## bare NiAl(110), F atom (bonded to Al of the surface; one of 2 alike) of reacted SF6 (split into F3S (on Ni) and 3 × F (on Al)), coverage 1.08 per nm²
r2SCAN ΔSCF on r2SCAN+rVV10 geometries results
remark: not checked against measurements; other products may be lower
F 1s XPS chemical shift referenced to F bonded to S in the free SF6 molecule after addition of the adsorbate-free surface's work function: -6.58 eV
initial-state F 1s chemical shift referenced to S-bonded F in the free SF6 molecule, after adding the surface's pre-adsorption work function: -3.31 eV
F 1s core-level shift minus its initial-state part, both relative to F bonded to S in gas-phase SF6 and with the adsorbate-free surface work function added: -3.27 eV

## hydroxylated wurtzite ZnO(0001), with 5.6 bridging OH per nm², F atom (in F5W; bonded to W; one of 4 alike) of the adsorbed product of the step O-H* + WF6 → O-WF5* + HF, coverage 0.92 per nm²
HSE06 ΔSCF on r2SCAN+rVV10 geometries results
remark: not checked against measurements; the slab has an unscreened polarization field; the product may have lower forms; less sure, as electrons probably drifted into a level that the hole pulls down
ΔEB(F 1s) relative to W-bonded F in WF6 gas: -6.13 eV

## CH3-functionalized α-cristobalite SiO2(101) with 4.9 Si–CH3 sites/nm², F atom (bonded to C of the surface) of reacted ClF3 (split into ClF (with no bond to the surface), CH3F (with CH3 from the slab, with no bond to the surface) and F (on Si)), adsorption density 0.61 nm⁻²
r2SCAN ΔSCF on r2SCAN+rVV10 geometries results
remark: not checked against measurements; other products may be lower
F 1s binding energy minus the mean 1s binding energy of the inequivalent F atoms bonded to Cl in gaseous ClF3: -1.72 eV
initial-state part of the F 1s shift (relative to F bonded to Cl in gaseous ClF3, the mean over its unlike such atoms): -2.03 eV
final-state (screening) part of the F 1s shift (relative to F bonded to Cl in gaseous ClF3, the mean over its unlike such atoms): 0.31 eV

## adsorbate-free Mo (110) facet, F atom (bonded to 3 Mo of the surface) of the adsorbed product of the step WF6 → WF5* + F*, adsorption density 0.89 nm⁻²
RPBE ΔSCF on r2SCAN+rVV10 geometries results
remark: not checked against measurements; the product may have lower forms
F 1s XPS chemical shift referenced to F bonded to W in the free WF6 molecule after addition of the adsorbate-free surface's work function: -4.08 eV

## adsorbate-free Rh (111) facet, F atom (bonded to Ta, and to Rh of the surface; one of 2 alike) of intact adsorbed TaF5, adsorption density 1.01 nm⁻²
RPBE ΔSCF on r2SCAN+rVV10 geometries results
remark: not checked against measurements
F 1s XPS chemical shift from F in the 1.84 Å F–Ta bond of gas-phase TaF5 (work function of the adsorbate-free surface added): -4.25 eV

## Si(100)-(2×1), with one H on each dimer atom, F atom (bonded to Si of the surface; one of 2 alike) of reacted NF3 (split into FN (on Si) and 2 × F (on Si)), coverage 0.85 per nm²
PBEsol ΔSCF on r2SCAN+rVV10 geometries results
remark: not checked against measurements; other products may be lower
ΔEB(F 1s) relative to N-bonded F in NF3 gas: -3.90 eV

## adsorbate-free W (110) facet, F atom (bonded to 2 W of the surface) of adsorbed atomic F, adsorption density 0.88 nm⁻²
RPBE ΔSCF on r2SCAN+rVV10 geometries results
remark: not checked against measurements
F 1s XPS chemical shift referenced to F bonded to H in the free HF molecule after addition of the adsorbate-free surface's work function: -5.37 eV

## clean RuAl(110), F atom (bonded to Si) of intact adsorbed SiF4, adsorption density 1.00 nm⁻²
r2SCAN ΔSCF on r2SCAN+rVV10 geometries results
remark: not checked against measurements; partly dissociated, with a bond stretched by over 18%; at best metastable, as a reacted form is lower
F 1s XPS chemical shift referenced to F bonded to Si in the free SiF4 molecule after addition of the adsorbate-free surface's work function: -4.27 eV
initial-state F 1s chemical shift referenced to Si-bonded F in the free SiF4 molecule, after adding the surface's pre-adsorption work function: -1.60 eV
F 1s core-level shift minus its initial-state part, both relative to F bonded to Si in gas-phase SiF4 and with the adsorbate-free surface work function added: -2.67 eV

## bare non-crystalline InGaZnO4, F atom (bonded to B; one of 2 alike) of intact adsorbed BF3, adsorption density 0.86 nm⁻²
HSE06 ΔSCF on r2SCAN+rVV10 geometries results
remark: not checked against measurements; one small patch, and a learned potential made the glass
ΔEB(F 1s) relative to B-bonded F in BF3 gas: -3.08 eV

## monoclinic O2Zr (P2_1/c), pair made of fluorine at an interstitial site and silicon replacing zirconium, charge -1, atom: F with 1 Si at 1.54 Å, part of the defect
HSE06 ΔSCF on r2SCAN geometries results
remark: such values missed their lab check, which had only other elements
F 1s core-level binding energy shift relative to substitutional F on the O site in charge state +1: -0.62 eV

## pristine (101) facet of anatase TiO2, F atom (bonded to Ti of the surface) of reacted F2 (split into 2 × F (on Ti)), adsorption density 0.86 nm⁻²
r2SCAN ΔSCF on r2SCAN+rVV10 geometries results
remark: not checked against measurements; other products may be lower
F 1s core-electron binding energy shift (ΔCEBE) relative to F bound to F in an isolated F2 molecule: -7.31 eV
F 1s initial-state shift vs F bound to F in gaseous F2: -3.67 eV
core-hole screening component of the F 1s XPS shift relative to F-bonded F in gaseous F2: -3.64 eV

## clean TiN(100), F atom (in C4F5; bonded to C, and to Ti of the surface) of reacted hexafluorobutadiene (split into C4F5 (on Ti) and F (on Ti)), adsorption density 0.86 nm⁻²
RPBE ΔSCF on r2SCAN+rVV10 geometries results
remark: not checked against measurements; other products may be lower
F 1s XPS chemical shift from F in the 1.35 Å F–C bond of gas-phase C4F6 (work function of the adsorbate-free surface added): -3.55 eV